Within ωB97M-V/SMD//B3LYP-D4, H3PO4-mediated hydrolysis of the Si-O bond in the Si(CH2CH2CF3)(OH)2-OSiH3 cluster (low-k film or silane monolayer model) in aqueous solution (3 further explicit waters, etchant at 1 mol/L, associative path) (remark: this method missed its lab check) is found to have an electronic part (gas phase) of the Gibbs activation barrier at 25 °C of -38.1 kJ mol⁻¹, a contribution of implicit solvation to the free energy of activation at 25 °C of 58.6 kJ mol⁻¹, a vibrational zero-point term in the activation Gibbs energy at T = 25 °C of 8.7 kJ mol⁻¹, a ΔH_therm contribution to ΔG‡(25 °C) of -8.4 kJ mol⁻¹ and an entropic contribution (−TΔS‡) to the Gibbs free energy of activation at 25 °C of 78.3 kJ mol⁻¹.
the aqueous-phase oxidation of Si(OH)F-Si at its Si-Si bond (edge site, H-passivated Si10 cluster, (100) model) by peracetic acid with HF (3 further explicit waters, etchant at 1 mol/L, its parts already together, multistep oxidation) was studied in ωB97M-V/SMD//B3LYP-D4 (remark: this method missed its lab check), where its electronic part (gas phase) of the Gibbs activation barrier at 25 °C equals 7.1 kJ mol⁻¹, its contribution of implicit solvation to the free energy of activation at 25 °C equals 0.2 kJ mol⁻¹, its vibrational zero-point term in the activation Gibbs energy at T = 25 °C equals -0.8 kJ mol⁻¹, its ΔH_therm contribution to ΔG‡(25 °C) equals 2.2 kJ mol⁻¹ and its entropic contribution (−TΔS‡) to the Gibbs free energy of activation at 25 °C equals 52.5 kJ mol⁻¹.
Within ωB97M-V/SMD//B3LYP-D4, the aqueous cleavage of the Si-O bond of Si-OH at a corner of the cube Si8O12, whose other corners bear H (a cluster model of SiO2) by H3PO4 (3 further explicit waters, etchant at 1 mol/L, associative path) (remark: this method missed its lab check; a structure keeps a stray imaginary mode; the vibrations don't confirm a saddle) is found to have an electronic part (gas phase) of the Gibbs activation barrier at 25 °C of -37.3 kJ mol⁻¹, a contribution of implicit solvation to the free energy of activation at 25 °C of 46.1 kJ mol⁻¹, a vibrational zero-point term in the activation Gibbs energy at T = 25 °C of 4.5 kJ mol⁻¹, a ΔH_therm contribution to ΔG‡(25 °C) of -5.0 kJ mol⁻¹ and an entropic contribution (−TΔS‡) to the Gibbs free energy of activation at 25 °C of 71.5 kJ mol⁻¹.
Within ωB97M-V/SMD//B3LYP-D4, Si–O bond cleavage in SiF3-OSi(OH)3 (a cluster model of SiO2) by HF2⁻ in aqueous solution (no further explicit waters, etchant at 1 mol/L, associative path) (remark: this method missed its lab check; with so few waters the barrier may be far off) is found to have an electronic part (gas phase) of the Gibbs activation barrier at 25 °C of 68.4 kJ mol⁻¹, a contribution of implicit solvation to the free energy of activation at 25 °C of -9.4 kJ mol⁻¹, a vibrational zero-point term in the activation Gibbs energy at T = 25 °C of -8.7 kJ mol⁻¹, a ΔH_therm contribution to ΔG‡(25 °C) of -2.6 kJ mol⁻¹ and an entropic contribution (−TΔS‡) to the Gibbs free energy of activation at 25 °C of 7.7 kJ mol⁻¹.
Within ωB97M-V/SMD//B3LYP-D4, Y–O bond cleavage in Y(OH)F(H2O)-OY(OH)2(H2O) (a cluster model of Y2O3) by H2O2 in aqueous solution with the reagent's O–O bond left intact (3 further explicit waters, etchant at 1 mol/L, a path on which the metal first binds the new group) (remark: this method missed its lab check; the metal has fewer neighbors than in many solids, so may react far more easily than its film; the metal may hold too few waters; ωB97M-V's barriers on metals are below measured ones; forms with a further bridge, which can be much lower, were left out) is found to have an electronic part (gas phase) of the Gibbs activation barrier at 25 °C of 64.3 kJ mol⁻¹, a contribution of implicit solvation to the free energy of activation at 25 °C of -26.6 kJ mol⁻¹, a vibrational zero-point term in the activation Gibbs energy at T = 25 °C of 0.2 kJ mol⁻¹, a ΔH_therm contribution to ΔG‡(25 °C) of -5.7 kJ mol⁻¹ and an entropic contribution (−TΔS‡) to the Gibbs free energy of activation at 25 °C of 11.8 kJ mol⁻¹.
the Ge–H bond of GeH2(GeH3)–H, a germanium cluster model, cleaved by OH⁻ with N(CH3)4⁺ in water (3 further explicit waters, etchant at 1 mol/L, its parts already together, direct path with no adduct) was studied in ωB97M-V/SMD//B3LYP-D4 (remark: this method missed its lab check; rough, as its top isn't a saddle; ωB97M-V's barriers for Ge and SiGe are far above those from measured etch rates), where its electronic part (gas phase) of the Gibbs activation barrier at 25 °C equals 89.7 kJ mol⁻¹, its contribution of implicit solvation to the free energy of activation at 25 °C equals -17.0 kJ mol⁻¹, its vibrational zero-point term in the activation Gibbs energy at T = 25 °C equals -5.5 kJ mol⁻¹, its ΔH_therm contribution to ΔG‡(25 °C) equals 4.7 kJ mol⁻¹ and its entropic contribution (−TΔS‡) to the Gibbs free energy of activation at 25 °C equals 39.1 kJ mol⁻¹.
Within ωB97M-V/SMD//B3LYP-D4, the aqueous cleavage of the Sn-O bond of Sn(OH)3-OSn(OH)2CH3 (a cluster model of a tin-oxo resist) by acid hydrolysis with H3O⁺ (3 further explicit waters, etchant at 1 mol/L, hydrolysis) (remark: this method missed its lab check; the metal has fewer neighbors than in many solids, so may react far more easily than its film; the metal may hold too few waters; ωB97M-V's barriers on metals are below measured ones; forms with a further bridge, which can be much lower, were left out) is found to have an electronic part (gas phase) of the Gibbs activation barrier at 25 °C of -41.1 kJ mol⁻¹, a contribution of implicit solvation to the free energy of activation at 25 °C of 72.0 kJ mol⁻¹, a vibrational zero-point term in the activation Gibbs energy at T = 25 °C of 0.2 kJ mol⁻¹, a ΔH_therm contribution to ΔG‡(25 °C) of -4.4 kJ mol⁻¹ and an entropic contribution (−TΔS‡) to the Gibbs free energy of activation at 25 °C of 8.3 kJ mol⁻¹.
Si–N bond cleavage in Si(OH)3-NHSiH3 (silicon nitride cluster model) via acid hydrolysis with aqueous H3O⁺ (no further explicit waters, etchant at 1 mol/L, associative path) was studied in ωB97M-V/SMD//B3LYP-D4 (remark: this method missed its lab check; with so few waters the barrier may be far off; ωB97M-V's Si-N barriers are far below those from measured etch rates), where its electronic part (gas phase) of the Gibbs activation barrier at 25 °C equals 72.9 kJ mol⁻¹, its contribution of implicit solvation to the free energy of activation at 25 °C equals -19.5 kJ mol⁻¹, its vibrational zero-point term in the activation Gibbs energy at T = 25 °C equals -3.5 kJ mol⁻¹, its ΔH_therm contribution to ΔG‡(25 °C) equals -1.8 kJ mol⁻¹ and its entropic contribution (−TΔS‡) to the Gibbs free energy of activation at 25 °C equals 4.7 kJ mol⁻¹.
Within ωB97M-V/SMD//B3LYP-D4, aqueous-phase Si-N cleavage by HF + HCl in Si(NHSiH3)(NH2)2-NHSiH3 (SiN cluster model) (3 further explicit waters, etchant at 1 mol/L, its parts already together, associative path) (remark: this method missed its lab check; probably overstates the barrier, as another protonated group would leave first; ωB97M-V's Si-N barriers are far below those from measured etch rates) is found to have an electronic part (gas phase) of the Gibbs activation barrier at 25 °C of 59.4 kJ mol⁻¹, a contribution of implicit solvation to the free energy of activation at 25 °C of -4.7 kJ mol⁻¹, a vibrational zero-point term in the activation Gibbs energy at T = 25 °C of -9.3 kJ mol⁻¹, a ΔH_therm contribution to ΔG‡(25 °C) of -8.6 kJ mol⁻¹ and an entropic contribution (−TΔS‡) to the Gibbs free energy of activation at 25 °C of 19.6 kJ mol⁻¹.
Within ωB97M-V/SMD//B3LYP-D4, the aqueous cleavage of the Si-O bond of Si(OSiH3)(CH3)2-OSiH3 (a cluster model of a low-k organosilicate) by two HF (3 further explicit waters, etchant at 1 mol/L, its parts already together, direct path with no adduct) (remark: this method missed its lab check) is found to have an electronic part (gas phase) of the Gibbs activation barrier at 25 °C of 58.9 kJ mol⁻¹, a contribution of implicit solvation to the free energy of activation at 25 °C of -42.5 kJ mol⁻¹, a vibrational zero-point term in the activation Gibbs energy at T = 25 °C of 1.1 kJ mol⁻¹, a ΔH_therm contribution to ΔG‡(25 °C) of -2.0 kJ mol⁻¹ and an entropic contribution (−TΔS‡) to the Gibbs free energy of activation at 25 °C of 61.8 kJ mol⁻¹.
Within ωB97M-V/SMD//B3LYP-D4, the aqueous reaction of water with the MoO3 model cluster MoO2(OH)-OMoO2OH that breaks the Mo–O bond (3 further explicit waters, in pure water, hydrolysis) (remark: this method missed its lab check; the metal has fewer neighbors than in many solids, so may react far more easily than its film; the metal may hold too few waters; ωB97M-V's barriers on metals are below measured ones; forms with a further bridge, which can be much lower, were left out) is found to have an electronic part (gas phase) of the Gibbs activation barrier at 25 °C of -14.2 kJ mol⁻¹, a contribution of implicit solvation to the free energy of activation at 25 °C of 57.9 kJ mol⁻¹, a vibrational zero-point term in the activation Gibbs energy at T = 25 °C of -9.2 kJ mol⁻¹, a ΔH_therm contribution to ΔG‡(25 °C) of -2.9 kJ mol⁻¹ and an entropic contribution (−TΔS‡) to the Gibbs free energy of activation at 25 °C of 3.7 kJ mol⁻¹.
Within ωB97M-V/SMD//B3LYP-D4, the aqueous cleavage of the Si-N bond of SiF3-NHSiH3 (a cluster model of silicon nitride) by HF2⁻ (1 further explicit water, etchant at 1 mol/L, associative path) (remark: this method missed its lab check; with so few waters the barrier may be far off; ωB97M-V's Si-N barriers are far below those from measured etch rates) is found to have an electronic part (gas phase) of the Gibbs activation barrier at 25 °C of 62.6 kJ mol⁻¹, a contribution of implicit solvation to the free energy of activation at 25 °C of -31.3 kJ mol⁻¹, a vibrational zero-point term in the activation Gibbs energy at T = 25 °C of -0.2 kJ mol⁻¹, a ΔH_therm contribution to ΔG‡(25 °C) of -2.4 kJ mol⁻¹ and an entropic contribution (−TΔS‡) to the Gibbs free energy of activation at 25 °C of 5.8 kJ mol⁻¹.
Si-H cleavage, Si(GeH3)3-H cluster for SiGe, OH⁻ with N(CH3)4⁺, aqueous (3 further explicit waters, etchant at 1 mol/L, its parts already together, associative path) was studied in ωB97M-V/SMD//B3LYP-D4 (remark: this method missed its lab check), where its electronic part (gas phase) of the Gibbs activation barrier at 25 °C equals 33.1 kJ mol⁻¹, its contribution of implicit solvation to the free energy of activation at 25 °C equals -1.9 kJ mol⁻¹, its vibrational zero-point term in the activation Gibbs energy at T = 25 °C equals -6.0 kJ mol⁻¹, its ΔH_therm contribution to ΔG‡(25 °C) equals 2.0 kJ mol⁻¹ and its entropic contribution (−TΔS‡) to the Gibbs free energy of activation at 25 °C equals 54.1 kJ mol⁻¹.
the aqueous cleavage of the Sn-O bond of Sn(OH)3-OZn(OH)(H2O)2 (a cluster model of an oxide of In, Ga, Zn or Sn, such as IGZO or ITO) by H2O2 (keeping its O-O bond) (3 further explicit waters, etchant at 1 mol/L, a path on which the metal first binds the new group) was studied in ωB97M-V/SMD//B3LYP-D4 (remark: this method missed its lab check; the metal has fewer neighbors than in many solids, so may react far more easily than its film; the metal may hold too few waters; ωB97M-V's barriers on metals are below measured ones; forms with a further bridge, which can be much lower, were left out), where its electronic part (gas phase) of the Gibbs activation barrier at 25 °C equals -11.0 kJ mol⁻¹, its contribution of implicit solvation to the free energy of activation at 25 °C equals 60.2 kJ mol⁻¹, its vibrational zero-point term in the activation Gibbs energy at T = 25 °C equals 0.1 kJ mol⁻¹ and its ΔH_therm contribution to ΔG‡(25 °C) equals -1.8 kJ mol⁻¹.
the aqueous reaction of water with the WO3 model cluster WO2(OH)-OWO2OH that breaks the W–O bond (2 further explicit waters, in pure water, hydrolysis) was studied in ωB97M-V/SMD//B3LYP-D4 (remark: this method missed its lab check; rough, as its top isn't a saddle; the metal has fewer neighbors than in many solids, so may react far more easily than its film; the metal may hold too few waters; ωB97M-V's barriers on metals are below measured ones; forms with a further bridge, which can be much lower, were left out), where its electronic part (gas phase) of the Gibbs activation barrier at 25 °C equals -25.3 kJ mol⁻¹, its contribution of implicit solvation to the free energy of activation at 25 °C equals 51.4 kJ mol⁻¹, its vibrational zero-point term in the activation Gibbs energy at T = 25 °C equals -3.8 kJ mol⁻¹, its ΔH_therm contribution to ΔG‡(25 °C) equals -1.4 kJ mol⁻¹ and its entropic contribution (−TΔS‡) to the Gibbs free energy of activation at 25 °C equals 2.9 kJ mol⁻¹.
the aqueous cleavage of the Si-H bond of Si(CH3)3-H (a cluster model of hydrogen-rich SiC or SiCO) by HF (3 further explicit waters, etchant at 1 mol/L, direct path with no adduct) was studied in ωB97M-V/SMD//B3LYP-D4 (remark: this method missed its lab check), where its electronic part (gas phase) of the Gibbs activation barrier at 25 °C equals 119.9 kJ mol⁻¹, its contribution of implicit solvation to the free energy of activation at 25 °C equals -43.8 kJ mol⁻¹, its vibrational zero-point term in the activation Gibbs energy at T = 25 °C equals 0.7 kJ mol⁻¹, its ΔH_therm contribution to ΔG‡(25 °C) equals -1.7 kJ mol⁻¹ and its entropic contribution (−TΔS‡) to the Gibbs free energy of activation at 25 °C equals 52.4 kJ mol⁻¹.